As1 Cd2 Ge1 P3 Sn1 [P1, no. 1] was studied in DFT-HSE06 (remark: doubtful: it includes the strain energy of another functional's geometry), where its E$_{mix}$ (ref. Cd$_{2}$Ge$_{2}$P$_{3}$As and Cd$_{2}$Sn$_{2}$P$_{3}$As, both C2) equals 3.514 meV atom⁻¹.